DFT results

Task: estimate the PBEsol result for the (010) facet of AgCdInS3 [Cm, #8] (6.1 Å thick film).
Answer: ionization energy 5.65 eV

Task: estimate the BEEF-vdW result for the (110) facet of CoNiZn2 [Fm-3m, #225] (4.0 Å thick film).
Answer: average DOS within approximately ±0.2 eV of the Fermi level 1.111 states/eV per atom, spin polarisation in the vicinity of the Fermi level -59.27 % and largest local spin magnetic moment μ_spin 1.131 μ_B

Q: What does HSE06 give for CaSb3 [C2/m, #12]?
A: The average DOS within approximately ±0.4 eV of the Fermi level is 0.130 states/eV per atom.

Task: estimate the PBEsol result for the (101) surface of rutile MoO2 [P42/mnm] (10.4 Å film).
Answer: WF 4.11 eV
In the lab, MoO2 (P21/c) shows a work function of 5.9 eV (photoemission spectroscopy).

Q: What does HSE06 give for the (010) facet of GaAlN2 [Pna2_1, #33] (6.3 Å thick film) (remark: doubtful: the run may have ended in a false, metastable or unconverged electronic or spin state)?
A: The electron affinity is 3.01 eV.

Q: What does LDA give for neutral V_Cu (6-fold site) in Cu2ZnO4 [R3m, #160] (28-atom simulation cell, with respect to the elemental phases) (remark: doubtful: it includes the strain energy of another functional's geometry)?
A: The ΔEf is 4.44 eV.

Task: estimate the LDA result for Sn_As (site 2 of 2) in In4As3Sb [I-42m, #121] (1 out of 12).
Answer: calculated occupied-unoccupied gap 0.000 eV

Task: estimate the HISS result for the (10-10) surface of Mg3Ir2RhIn3 [P-62m] (19.9 Å film).
Answer: WF 4.14 eV

Task: estimate the rev-vdW-DF2 result for neutral V_Te (next to 2 Hg and 2 Zn) in Hg3Zn3Se4Te2 [Cm, #8] (36-atom simulation cell, with respect to the elemental phases) (remark: doubtful: it includes the strain energy of another functional's geometry).
Answer: ΔEf 0.92 eV

Task: estimate the PBEsol result for the (110) facet of SrAuBi [F-43m, #216] (12.5 Å thick film).
Answer: ionization energy 3.63 eV

Task: estimate the PBEsol result for Fe2Co2Ni [R3m, #160].
Answer: average volume per atom 10.7 A^3/atom

Task: estimate the MACE-MPA-0 (machine-learned potential) result for the (110) surface of Ta2MnFe [P4/mmm] (4.3 Å film).
Answer: surface energy σ 2.28 J m-2

Task: estimate the PET-OMat-S (machine-learned potential) result for I_Br in Sr2CuO2Br [R-3m, #166] (1 out of 4).
Answer: energy of substitution 0.85 eV

Q: What does MACE-MPA-0 (machine-learned potential) give for Ta5W4Pt [P4/mmm, #123]?
A: The bulk modulus B is 277 GPa.

Task: estimate the PBEsol result for Zr2V3Ir [P6_3/mmc, #194].
Answer: average DOS within approximately ±0.4 eV of the Fermi level 1.055 states/eV per atom

Q: What does rev-vdW-DF2 give for hafnium silicon telluride [P4/nmm, #129]?
A: The calculated VBM–CBM gap is 0.00 eV.

Q: What does r2SCAN+rVV10 give for Ca4BiTe2I [I4/mmm]?
A: The average volume per atom is 32.9 A^3/atom.

Q: What does HSE06 give for SrIrIn2Ga2 [Pmma, #51]?
A: The average DOS within approximately ±0.4 eV of the Fermi level is 0.239 states/eV per atom.

Q: What does PET-OMat-S (machine-learned potential) give for SrCa3Pd4Ag4 [Pmm2, #25]?
A: The average volume per atom is 21.2 A^3/atom.

Task: estimate the PBEsol result for FePt5 [C2/m, #12].
Answer: magnetic moment per atom 0.75 μB/atom

Task: estimate the PBEsol result for rock-salt ruthenium monohydride.
Answer: ΔHf 0.04 eV atom⁻¹

Q: What does HSE06 give for As_Se in palladium monoselenide [P4_2/mmc, #131] (doped with 12.5% arsenic)?
A: The average DOS within approximately ±0.4 eV of the Fermi level is 0.158 states/eV per atom.

Task: estimate the PBEsol+DMFT result for the (100) facet of FePt4Ni4 [I4/mmm, #139] (7.8 Å thick film).
Answer: largest persistent d-electron local moment in the paramagnet 2.760 μ_B and maximum instantaneous local moment of a d shell 2.933 μ_B

Task: estimate the MS-PBEl result for Re_Nb in cubic double perovskite strontium aluminum niobate (1 out of 4) (remark: doubtful: it includes the strain energy of another functional's geometry).
Answer: energy of substitution 5.82 eV

Task: estimate the r²SCAN result for Ag_In in AuIn2 [Fm-3m, #225] (doped with 12.5% silver).
Answer: average DOS within approximately ±0.4 eV of the Fermi level 0.357 states/eV per atom

Q: What does r²SCAN give for neutral V_Al in thallium tetrafluoroaluminate [C2/c, #15] (supercell size: 24 atoms)?
A: The calculated largest energy gap near the Fermi level is 3.779 eV and the calculated occupied-unoccupied gap is 0.000 eV.

Task: estimate the r2SCAN+rVV10 result for neutral H_i in YCuS2 [P2_1/c, #14] (supercell size: 32 atoms).
Answer: total spin moment per cell 1 μ_B and largest local spin magnetic moment μ_spin 0.183 μ_B

Q: What does rev-vdW-DF2 give for a neutral Te-on-W antisite (next to 6 Te) in WMoSeTe3 [Pmm2] (24-atom cell, from the pure elements) (remark: doubtful: it includes the strain energy of another functional's geometry)?
A: The ΔEf is 2.62 eV.

Q: What does PBEsol+D3(BJ) give for the (100) facet of Zn2AlNO2 [Cmc2_1, #36] (14.2 Å thick film) (remark: doubtful: it includes the strain energy of another functional's geometry)?
A: The surface energy σ is 1.40 J m-2.

Q: What does r²SCAN give for neutral V_Bi in Ba3ScBi2O9 [P-3m1, #164] (30-atom simulation cell, with respect to the elemental phases)?
A: The ΔEf is 8.71 eV.

Q: What does PBEsol give for neutral V_Se in Fe2Te3Se [Pm, #6] (supercell size: 24 atoms)?
A: The average DOS within approximately ±0.4 eV of the Fermi level is 0.656 states/eV per atom.

Task: estimate the HSE06 result for neutral V_B in Sc2Ir5B2Si [P4/mbm, #127] (supercell size: 40 atoms).
Answer: average DOS within approximately ±0.4 eV of the Fermi level 0.168 states/eV per atom